Calculations on double perovskite La2NaO6Ta (window: 120 400) with GGA-PBEsol yield a strongest Raman line between 120 and 400 cm⁻¹ of 181 cm⁻¹, a scattering efficiency of the strongest Raman line between 120 and 400 cm⁻¹ of 73.7 10⁻⁹ per cm and steradian, a scattering efficiency of all the Raman lines between 120 and 400 cm⁻¹, longitudinal ones aside of 293.5 10⁻⁹ per cm and steradian, a share of the strongest Raman line between 120 and 400 cm⁻¹ in the spectrum's area of 9 % and a highest vibration at Γ, without the longitudinal shift of 724 cm⁻¹. With LDA, we obtain for α-BaO8P2Sn (window: 120 400) a strongest Raman line between 120 and 400 cm⁻¹ of 362 cm⁻¹, a scattering efficiency of the strongest Raman line between 120 and 400 cm⁻¹ of 106.9 10⁻⁹ per cm and steradian, a scattering efficiency of all the Raman lines between 120 and 400 cm⁻¹, longitudinal ones aside of 144.4 10⁻⁹ per cm and steradian, a share of the strongest Raman line between 120 and 400 cm⁻¹ in the spectrum's area of 36 % and a highest vibration at Γ, without the longitudinal shift of 1182 cm⁻¹. With r²SCAN, we obtain for Ba2F2Se3Si in Pnma (window: 120 400) a strongest Raman line between 120 and 400 cm⁻¹ of 212 cm⁻¹, a scattering efficiency of the strongest Raman line between 120 and 400 cm⁻¹ of 313.1 10⁻⁹ per cm and steradian, a scattering efficiency of all the Raman lines between 120 and 400 cm⁻¹, longitudinal ones aside of 915.7 10⁻⁹ per cm and steradian, a share of the strongest Raman line between 120 and 400 cm⁻¹ in the spectrum's area of 27 % and a highest vibration at Γ, without the longitudinal shift of 495 cm⁻¹. Calculations on BaVO3F in Pnma with r²SCAN (remark: with a line 83% as strong at 272 cm⁻¹) yield a strongest Raman line between 120 and 400 cm⁻¹ of 140 cm⁻¹. Calculations on LiO3Pa in R3c (window: 120 400) with GGA-PBEsol yield a strongest Raman line between 120 and 400 cm⁻¹ of 307 cm⁻¹, a scattering efficiency of the strongest Raman line between 120 and 400 cm⁻¹ of 254.1 10⁻⁹ per cm and steradian, a scattering efficiency of all the Raman lines between 120 and 400 cm⁻¹, longitudinal ones aside of 295.7 10⁻⁹ per cm and steradian, a share of the strongest Raman line between 120 and 400 cm⁻¹ in the spectrum's area of 47 % and a highest vibration at Γ, without the longitudinal shift of 746 cm⁻¹. Calculations on F12Hg3K2Sn2 in C2/m (window: 120 400) with r2SCAN+rVV10 yield a strongest Raman line between 120 and 400 cm⁻¹ of 132 cm⁻¹, a scattering efficiency of the strongest Raman line between 120 and 400 cm⁻¹ of 283.4 10⁻⁹ per cm and steradian, a scattering efficiency of all the Raman lines between 120 and 400 cm⁻¹, longitudinal ones aside of 406.8 10⁻⁹ per cm and steradian, a share of the strongest Raman line between 120 and 400 cm⁻¹ in the spectrum's area of 31 % and a highest vibration at Γ, without the longitudinal shift of 590 cm⁻¹. Calculations on KTh2V3O12 in C2/c (window: 120 400) with r²SCAN (remark: with a line 88% as strong at 331 cm⁻¹) yield a strongest Raman line between 120 and 400 cm⁻¹ of 350 cm⁻¹. Calculations on monoclinic lithium metatitanate with r²SCAN (remark: with a line 83% as strong at 307 cm⁻¹) yield a strongest Raman line between 120 and 400 cm⁻¹ of 352 cm⁻¹. With r²SCAN, we obtain for AsO6Sb3 in P-1 (window: 120 400) a strongest Raman line between 120 and 400 cm⁻¹ of 370 cm⁻¹, a scattering efficiency of the strongest Raman line between 120 and 400 cm⁻¹ of 597.0 10⁻⁹ per cm and steradian, a scattering efficiency of all the Raman lines between 120 and 400 cm⁻¹, longitudinal ones aside of 997.0 10⁻⁹ per cm and steradian, a share of the strongest Raman line between 120 and 400 cm⁻¹ in the spectrum's area of 30 % and a highest vibration at Γ, without the longitudinal shift of 816 cm⁻¹. Calculations on ordered Sr0.5Ca0.5ZrO3 in R3 (window: 120 400) with GGA-PBEsol (remark: with a line 86% as strong at 232 cm⁻¹) yield a strongest Raman line between 120 and 400 cm⁻¹ of 207 cm⁻¹. With GGA-PBEsol, we obtain for O3-NaO2Sc in R-3m (window: 120 400) a strongest Raman line between 120 and 400 cm⁻¹ of 382 cm⁻¹, a scattering efficiency of the strongest Raman line between 120 and 400 cm⁻¹ of 166.9 10⁻⁹ per cm and steradian, a scattering efficiency of all the Raman lines between 120 and 400 cm⁻¹, longitudinal ones aside of 166.9 10⁻⁹ per cm and steradian, a share of the strongest Raman line between 120 and 400 cm⁻¹ in the spectrum's area of 81 % and a highest vibration at Γ, without the longitudinal shift of 528 cm⁻¹. With r²SCAN, we obtain for KInCl3 in P312 (window: 120 400) a strongest Raman line between 120 and 400 cm⁻¹ of 171 cm⁻¹, a scattering efficiency of the strongest Raman line between 120 and 400 cm⁻¹ of 145.3 10⁻⁹ per cm and steradian, a scattering efficiency of all the Raman lines between 120 and 400 cm⁻¹, longitudinal ones aside of 393.1 10⁻⁹ per cm and steradian, a share of the strongest Raman line between 120 and 400 cm⁻¹ in the spectrum's area of 22 % and a highest vibration at Γ, without the longitudinal shift of 313 cm⁻¹. Calculations on ClCs2N9Rb2 in Pn-3 with r²SCAN (remark: with a line 84% as strong at 170 cm⁻¹) yield a strongest Raman line between 120 and 400 cm⁻¹ of 134 cm⁻¹. With r2SCAN+rVV10, we obtain for Br5CaClGa2 in P2_12_12_1 (window: 120 400) a strongest Raman line between 120 and 400 cm⁻¹ of 185 cm⁻¹, a scattering efficiency of the strongest Raman line between 120 and 400 cm⁻¹ of 408.1 10⁻⁹ per cm and steradian, a scattering efficiency of all the Raman lines between 120 and 400 cm⁻¹, longitudinal ones aside of 823.9 10⁻⁹ per cm and steradian, a share of the strongest Raman line between 120 and 400 cm⁻¹ in the spectrum's area of 34 % and a highest vibration at Γ, without the longitudinal shift of 343 cm⁻¹. Calculations on bismuthyl iodate in P2_1 (window: 120 400) with r²SCAN yield a strongest Raman line between 120 and 400 cm⁻¹ of 359 cm⁻¹, a scattering efficiency of the strongest Raman line between 120 and 400 cm⁻¹ of 284.6 10⁻⁹ per cm and steradian, a scattering efficiency of all the Raman lines between 120 and 400 cm⁻¹, longitudinal ones aside of 998.3 10⁻⁹ per cm and steradian, a share of the strongest Raman line between 120 and 400 cm⁻¹ in the spectrum's area of 5 % and a highest vibration at Γ, without the longitudinal shift of 782 cm⁻¹. Calculations on HgV2O6 in C2/m with r²SCAN (remark: with a line 80% as strong at 299 cm⁻¹) yield a strongest Raman line between 120 and 400 cm⁻¹ of 170 cm⁻¹.